{"formula": "GaO", "sg": "Immm", "xc": "r2SCAN shifted to the HSE06 gap", "static index of refraction (electronic only)": 2.05, "ε∞": 4.22, "n at 589 nm": 2.13, "long-wavelength refractive-index anisotropy": 0.120, "optical anisotropy Δn (589 nm)": 0.169, "Abbe no.": 19}
{"formula": "VIn2Cl5", "sg": "Imm2", "xc": "r2SCAN+U+rVV10 shifted to the HSE06 gap", "static index of refraction (electronic only)": 1.97, "ε∞": 3.88, "n at 589 nm": 2.05, "long-wavelength refractive-index anisotropy": 0.027, "optical anisotropy Δn (589 nm)": 0.036, "energy at which direct absorption first reaches 1 per micrometre [eV]": 2.43}